According to r2SCAN, the (001) facet of FeHfSi₂ (Pbam, no. 55) has a specific surface energy of 1.92 J m⁻².